Computed values

r²SCAN+rVV10 gives CeK₂Cl₆ (No. 12) a minimum Ce–Cl interatomic distance of 2.61 Å and a minimum K–Cl interatomic distance of 3.12 Å. r2SCAN predicts that half-Heusler lithium zinc nitride has a minimum Li–N interatomic distance of 2.11 Å and a minimum Zn–N interatomic distance of 2.11 Å.